Computed values

unsupported (101) nanosheet comprising 6 cationic layers of t-Hf0.5Zr0.5O2 (P42/nmc), indexed on a 3.6 × 3.6 × 5.2 Å cell, Hf and Zr in alternate planes, bare, doped with 2 La for Hf and 1 O vacancy per 45 Å² cell, dopants in the second cation layer | r2SCAN+rVV10 (remark: not checked against measurements; the doped film is only metastable; the k-mesh can miss a band edge) | ionization energy (IE) on the side nearer the dopant atoms 5.82 eV | ionization energy (IE) on the side opposite the dopants 7.14 eV | E_vac − E_CBM at the surface near the dopants 2.19 eV | depth of the conduction band minimum below the vacuum level of the far face 3.51 eV | calculated bandgap (counting any surface states) 3.63 eV
a free-standing (010) film of 6 cation layers cut from polar orthorhombic (Pca21) Hf0.5Zr0.5O2, polar axis c, Hf and Zr in alternate planes, at -3% biaxial strain, bare | r2SCAN+rVV10 (remark: the same calculation in HSE06 missed its lab check; the k-mesh can miss a band edge) | E_vac − E_VBM(bulk) averaged over both surfaces 7.95 eV
unsupported (001) nanosheet comprising 8 cationic layers of t-ZrO2 (P42/nmc), (a, b, c) = (3.6, 3.6, 5.2) Å for indexing, 2:1 F-for-O exchange on both faces, 2 O replaced per face per 26 Å² cell | r2SCAN+rVV10 (remark: not checked against measurements; the film left that phase as it relaxed, and what it became depends on the search; the k-mesh can miss a band edge) | mean IE of the two faces 8.60 eV | E_vac − E_CBM averaged over both faces 4.13 eV | calculated bandgap (counting any surface states) 4.47 eV
a free-standing (100) film of 8 cation layers cut from tetragonal (P42/nmc) HfO2, indexed on a 3.6 × 3.6 × 5.2 Å cell, in-plane lattice relaxed, with areas as cut, bare | HSE06 on r2SCAN+rVV10 geometries (remark: not checked against measurements; the film left that phase as it relaxed, and what it became depends on the search; the k-mesh can miss a band edge) | mean IE of the two faces 7.57 eV | E_vac − E_CBM averaged over both faces 1.77 eV | calculated bandgap (counting any surface states) 5.81 eV
a free-standing (110) film of 13 cation layers cut from anatase (I41/amd) TiO2, bare | HSE06 on r2SCAN+rVV10 geometries (remark: this method missed its lab check; the k-mesh can miss a band edge) | E_vac − E_VBM(bulk) averaged over both surfaces 8.04 eV
unsupported 10-cation-layer slab model of the (11-20) surface of α-Al2O3 (corundum, R-3c), indices in the a, b, c = 4.8, 4.8, 13.0 Å setting, adsorbate-free | r2SCAN+rVV10 (remark: the same calculation in HSE06 missed its lab check; the k-mesh can miss a band edge) | E_vac − E_VBM(bulk) averaged over both surfaces 8.80 eV
free-standing (001) nanosheet of β-Ga2O3 (C2/m) containing 6 layers of cations, indexed on a 12.2 × 3.0 × 5.8 Å cell, 2×1 cell, with 2 × (O replaced by NH) on each face per 37 Å² cell | r2SCAN+rVV10 (remark: the same calculation in HSE06 missed its lab check; sensitive to the arrangement of H; the k-mesh can miss a band edge) | E_vac − E_VBM(bulk) averaged over both surfaces 7.36 eV
free-standing (11-20) film of 3 cation layers cut from hexagonal (P-3m1) La2O3, indices in the a, b, c = 3.9, 3.9, 6.1 Å setting, adsorbate-free | one-shot HSE06 on r2SCAN+rVV10 orbitals and geometries (remark: this method missed its lab check; the k-mesh can miss a band edge) | E_vac − E_VBM(bulk) averaged over both surfaces 5.17 eV
(110)-cut slab of B1-MgO (Fm-3m) with 10 cationic layers and vacuum on both sides, 2×2 slab, coverage of 2 HCl per 50 Å² on each face | one-shot HSE06 on r2SCAN+rVV10 orbitals and geometries (remark: not checked against measurements; sensitive to the arrangement of H; the k-mesh can miss a band edge) | mean IE of the two faces 8.24 eV | E_vac − E_CBM averaged over both faces 2.86 eV | calculated bandgap (counting any surface states) 5.38 eV